Relaxed structures from a DFT study of the aqueous equilibrium [Sc(C2H7O7P2)(H2O)6]²⁺ ⇌ [Sc(C2H6O7P2)(H2O)5]⁺ + H2O + H⁺; ligand, in any protonation state: 1-hydroxyethane-1,1-diphosphonate

They can include metastable forms and fragments. Learned potentials proposed many of the starting structures.

A dissolved species (2 C, 21 H, 14 O, 2 P and 1 Sc atoms, charge +2, singlet), relaxed in B3LYP-D4 in a continuum of water:
40
pbc="F F F"
Sc -0.258 -0.109 1.748
O 2.362 1.367 -1.147
P 1.642 1.373 -2.445
O 0.883 2.698 -2.828
O 2.616 1.224 -3.686
C 0.347 0.063 -2.544
C -0.078 -0.185 -3.994
O 0.923 -1.119 -1.974
P -1.097 0.638 -1.525
O -0.633 0.751 -0.084
O -2.168 -0.531 -1.611
O -1.6 1.899 -2.157
H 0.78 -0.549 -4.577
H -0.46 0.732 -4.461
H -0.872 -0.947 -4.018
O 1.376 -0.656 3.283
O -0.386 1.501 3.276
O -1.208 -1.321 3.424
O 1.553 1.212 1.413
O -1.556 -1.815 0.726
O 1.083 -1.468 0.663
O -2.438 0.576 1.895
H -0.1 2.66 -2.632
H 3.403 0.67 -3.531
H 0.469 -1.899 -2.335
H -2.071 -1.152 -0.842
H 1.475 -1.584 3.548
H 2.259 -0.351 3.019
H 0.221 1.473 4.034
H -1.261 1.736 3.624
H -1.288 -2.283 3.32
H -0.863 -1.18 4.321
H 1.815 1.274 0.457
H 1.425 2.126 1.71
H -2.38 -2.059 1.179
H -1.074 -2.647 0.583
H 2.017 -1.463 0.919
H 1.062 -1.344 -0.325
H -2.987 0.067 2.513
H -2.938 0.621 1.065

A dissolved species (2 C, 17 H, 12 O, 2 P and 1 Sc atoms, charge +2, singlet), relaxed in B3LYP-D4 in a continuum of water:
34
pbc="F F F"
Sc 0.359 0.229 -1.624
O 0.782 1.935 1.764
P -0.548 1.407 1.314
O -0.741 1.309 -0.191
O -1.708 2.273 1.958
C -0.693 -0.318 1.981
C -0.876 -0.341 3.497
O -1.777 -0.953 1.299
P 0.874 -1.134 1.452
O 1.007 -1.018 -0.039
O 2.05 -0.494 2.269
O 0.926 -2.615 1.962
H -0.896 -1.38 3.856
H -1.828 0.144 3.753
H -0.06 0.192 4.003
O 1.871 1.63 -0.786
O 0.715 -1.569 -2.867
O -0.94 1.344 -2.971
O -1.45 -1.082 -1.423
O 1.77 0.788 -3.245
H -2.601 2.122 1.599
H -2.035 -1.762 1.773
H 1.973 0.492 2.274
H 0.453 -3.275 1.421
H 1.72 1.876 0.155
H 2.811 1.401 -0.87
H 0.246 -2.375 -2.594
H 1.61 -1.84 -3.127
H -0.832 1.298 -3.935
H -1.891 1.434 -2.797
H -1.718 -1.109 -0.473
H -2.236 -0.809 -1.921
H 1.606 0.487 -4.154
H 2.059 1.713 -3.313

A dissolved species (2 C, 19 H, 13 O, 2 P and 1 Sc atoms, charge +2, singlet), relaxed in B3LYP-D4 in a continuum of water:
37
pbc="F F F"
Sc -1.209 0.826 0.432
O 0.536 -0.648 -2.719
P 0.214 -1.492 -1.522
O -0.915 -0.991 -0.639
O -0.081 -2.978 -1.993
C 1.738 -1.531 -0.468
C 2.872 -2.324 -1.112
O 1.367 -2.061 0.808
P 2.158 0.248 -0.238
O 0.979 0.956 0.349
O 2.657 0.805 -1.619
O 3.462 0.392 0.626
H 2.569 -3.376 -1.21
H 3.773 -2.27 -0.482
H 3.115 -1.931 -2.108
O -2.174 1.644 2.34
O -0.618 3.001 0.587
O -0.433 -0.447 2.116
O -0.934 1.501 -1.73
O -2.973 -0.539 0.955
O -3.09 1.879 -0.241
H -0.466 -3.567 -1.318
H 2.166 -2.317 1.3
H 2.052 0.518 -2.347
H 3.339 0.342 1.592
H -2.592 0.978 2.909
H -1.592 2.158 2.923
H 0.298 3.168 0.862
H -1.172 3.659 1.035
H -1.104 -0.928 2.624
H 0.201 -1.124 1.782
H -0.409 0.885 -2.289
H -0.51 2.37 -1.808
H -2.823 -1.411 0.553
H -3.836 -0.243 0.624
H -3.557 2.388 0.442
H -3.009 2.462 -1.013

A dissolved species (2 C, 19 H, 13 O, 2 P and 1 Sc atoms, charge +2, singlet), relaxed in B3LYP-D4 in a continuum of water:
37
pbc="F F F"
Sc -1.23 0.796 0.4
O 0.548 -0.587 -2.767
P 0.223 -1.464 -1.594
O -0.911 -0.993 -0.704
O -0.062 -2.939 -2.106
C 1.742 -1.525 -0.536
C 2.885 -2.291 -1.196
O 1.366 -2.096 0.721
P 2.148 0.249 -0.252
O 0.959 0.935 0.342
O 2.657 0.846 -1.613
O 3.443 0.379 0.627
H 2.59 -3.342 -1.327
H 3.783 -2.249 -0.56
H 3.132 -1.867 -2.178
O -2.146 1.58 2.359
O -0.625 2.977 0.582
O -0.451 -0.527 2.059
O -0.958 1.511 -1.742
O -3.031 -0.527 0.766
O -3.088 1.928 -0.225
H -0.45 -3.546 -1.45
H 2.162 -2.364 1.211
H 2.062 0.574 -2.355
H 3.313 0.306 1.59
H -2.459 0.921 2.999
H -1.594 2.194 2.869
H 0.279 3.135 0.896
H -1.192 3.642 1.002
H -1.112 -1.017 2.573
H 0.183 -1.196 1.709
H -0.415 0.917 -2.309
H -0.556 2.392 -1.799
H -3.759 -0.24 1.341
H -2.851 -1.452 0.996
H -3.612 2.277 0.515
H -2.973 2.667 -0.844

A dissolved species with 12 outer waters (2 C, 43 H, 25 O, 2 P and 1 Sc atoms, charge +2, singlet), relaxed in B3LYP-D4 in a continuum of water:
73
pbc="F F F"
Sc -1.098 0.3 -0.465
O 1.142 -0.825 -3.484
P 0.667 -1.782 -2.427
O -0.599 -1.364 -1.695
O 0.446 -3.206 -3.076
C 1.975 -2.023 -1.129
C 3.231 -2.678 -1.701
O 1.357 -2.836 -0.117
P 2.33 -0.38 -0.358
O 1.049 0.398 -0.27
O 3.47 0.341 -1.128
O 2.965 -0.655 1.047
H 2.989 -3.693 -2.045
H 4.018 -2.744 -0.936
H 3.62 -2.1 -2.55
O -2.124 0.868 1.454
O -0.528 2.475 -0.033
O -0.569 -1.305 1.123
O -0.585 1.183 -2.573
O -2.944 -1.031 -0.349
O -2.86 1.383 -1.313
H 0.069 -3.893 -2.428
H 2.037 -3.144 0.543
H 3.213 0.8 -2.049
H 2.326 -0.498 1.833
H -2.457 0.123 1.998
H -1.797 1.558 2.077
H 0.105 2.499 0.733
H -1.246 3.109 0.205
H -1.32 -1.685 1.63
H -0.021 -2.033 0.75
H -0.035 0.552 -3.085
H -0.063 2.006 -2.557
H -2.842 -2.012 -0.325
H -3.554 -0.836 -1.076
H -3.532 1.851 -0.743
H -2.631 1.985 -2.036
O -0.344 -4.821 -1.182
H -1.219 -4.504 -0.86
H 0.297 -4.36 -0.601
O 3.196 3.144 0.116
H 3.627 2.305 -0.119
H 2.591 3.307 -0.639
O -1.262 2.928 3.099
H -1.359 2.953 4.063
H -0.301 2.977 2.911
O 2.743 1.389 -3.265
H 2.128 0.656 -3.508
H 2.172 2.117 -2.933
O -2.418 4.199 1.002
H -2.09 3.936 1.894
H -2.324 5.162 0.948
O 1.202 -0.147 2.827
H 1.244 -0.547 3.708
H 0.445 -0.571 2.348
O 1.264 2.571 2.03
H 2.03 2.77 1.439
H 1.367 1.642 2.322
O -2.737 -3.766 -0.193
H -2.809 -4.007 0.745
H -3.512 -4.178 -0.611
O -4.59 2.789 0.154
H -3.904 3.373 0.558
H -4.975 2.297 0.895
O -2.774 -1.554 2.707
H -2.692 -1.712 3.661
H -3.614 -1.964 2.448
O 3.236 -3.53 1.683
H 3.534 -2.61 1.785
H 2.885 -3.776 2.553
O 1.204 3.367 -1.933
H 1.011 4.25 -2.283
H 0.545 3.203 -1.213

A dissolved species with 12 outer waters (2 C, 41 H, 24 O, 2 P and 1 Sc atoms, charge +2, singlet), relaxed in B3LYP-D4 in a continuum of water:
70
pbc="F F F"
Sc 1.098 0.651 0.054
O 1.041 1.543 3.846
P -0.187 1.556 2.981
O 0.065 1.764 1.493
O -1.234 2.624 3.476
C -0.996 -0.112 3.14
C -1.577 -0.331 4.538
O -2.003 -0.198 2.132
P 0.355 -1.314 2.762
O 0.914 -1 1.4
O 1.411 -1.159 3.924
O -0.114 -2.778 2.926
H -1.978 -1.351 4.628
H -2.395 0.385 4.704
H -0.816 -0.184 5.315
O 2.758 1.089 1.448
O 1.362 -0.919 -1.423
O 0.353 2.36 -1.14
O -1.017 -0.071 -0.354
O 2.861 1.246 -1.216
H -2.039 2.676 2.85
H -2.564 -1.023 2.236
H 1.558 -0.195 4.118
H -0.627 -3.248 2.152
H 2.444 1.198 2.367
H 3.349 1.88 1.287
H 0.765 -1.7 -1.313
H 2.214 -1.268 -1.828
H 0.361 2.205 -2.099
H -0.561 2.697 -0.925
H -1.508 -0.073 0.506
H -1.585 0.372 -1.029
H 2.804 0.981 -2.148
H 3.004 2.222 -1.234
O -0.69 -2.674 -1.113
H -0.894 -2.797 -2.068
H -1.039 -1.784 -0.873
O -3.471 -2.402 2.243
H -4.267 -2.327 1.695
H -2.893 -3.049 1.779
O 1.813 -3.72 -4.003
H 0.895 -3.359 -4.028
H 2.047 -3.883 -4.93
O 3.427 -2.017 -2.612
H 2.905 -2.633 -3.189
H 3.892 -1.424 -3.222
O -1.441 -3.919 1.104
H -1.176 -3.581 0.203
H -1.352 -4.885 1.087
O -0.738 -2.635 -3.871
H -1.429 -2.875 -4.507
H -0.616 -1.659 -3.95
O -3.211 2.411 1.789
H -2.884 2.683 0.899
H -3.117 1.437 1.794
O -2.188 3.096 -0.712
H -2.481 2.454 -1.399
H -2.443 3.973 -1.04
O -0.143 0.058 -3.641
H 0.469 -0.149 -2.901
H 0.394 0.5 -4.316
O 2.679 3.986 -1.047
H 1.73 3.748 -1.049
H 2.812 4.587 -1.796
O -2.416 1 -2.443
H -3.173 0.471 -2.734
H -1.656 0.74 -3.019
O 4.231 3.289 1.123
H 3.769 3.69 0.353
H 5.138 3.127 0.82

A dissolved species with 12 outer waters (2 C, 45 H, 26 O, 2 P and 1 Sc atoms, charge +2, singlet), relaxed in B3LYP-D4 in a continuum of water:
76
pbc="F F F"
Sc -0.418 0.166 1.269
O 1.749 1.992 -1.686
P 1.235 1.746 -3.069
O 0.654 3.002 -3.789
O 2.35 1.29 -4.071
C -0.039 0.402 -3.113
C -0.523 0.176 -4.549
O 0.67 -0.733 -2.604
P -1.479 0.685 -1.98
O -0.943 0.954 -0.59
O -2.209 -0.734 -1.948
O -2.428 1.714 -2.525
H 0.325 -0.102 -5.191
H -0.989 1.085 -4.949
H -1.262 -0.635 -4.576
O 1.412 -0.325 2.638
O -0.777 1.659 2.898
O -1.115 -1.208 2.976
O 0.957 1.835 0.896
O -1.38 -1.771 0.318
O 1.136 -0.914 -0.005
O -2.657 0.496 1.498
H -0.121 3.513 -3.333
H 3.015 0.592 -3.723
H 0.328 -1.593 -2.985
H -1.909 -1.27 -1.151
H 1.464 -1.292 2.831
H 2.275 -0.074 2.273
H -0.077 1.776 3.593
H -1.62 1.527 3.357
H -0.517 -1.982 3.111
H -1.139 -0.756 3.833
H 1.218 1.934 -0.049
H 1.706 2.139 1.468
H -2.22 -2.042 0.762
H -0.792 -2.561 0.3
H 2.046 -0.538 0.025
H 0.908 -0.864 -0.974
H -3.202 -0.317 1.556
H -3.112 1.089 0.847
O 0.946 -2.979 3.048
H 1.266 -3.621 3.698
H 0.942 -3.426 2.169
O 0.698 -3.56 0.41
H 1.138 -2.717 0.152
H 1.001 -4.239 -0.212
O 1.32 1.754 7.296
H 2.069 1.293 7.705
H 0.536 1.349 7.699
O 1.33 1.684 4.558
H 1.475 0.77 4.241
H 1.327 1.662 5.545
O -0.07 -3.11 -3.533
H 0.096 -3.764 -2.836
H -1.052 -3.098 -3.648
O 4.066 -0.41 -3.173
H 4.001 -0.295 -2.194
H 3.791 -1.324 -3.346
O 2.86 2.787 2.565
H 3.724 2.349 2.536
H 2.44 2.477 3.402
O -3.818 -2.036 1.482
H -3.963 -2.513 2.315
H -4.579 -2.253 0.921
O -4.024 2.115 -0.24
H -4 3.042 0.043
H -3.54 2.096 -1.096
O -2.769 -2.728 -3.825
H -2.728 -1.971 -3.202
H -3.365 -3.368 -3.407
O -1.354 4.161 -2.745
H -1.171 4.52 -1.862
H -1.866 3.324 -2.592
O 3.545 0.27 -0.559
H 3.008 1.013 -0.928
H 4.203 0.678 0.023
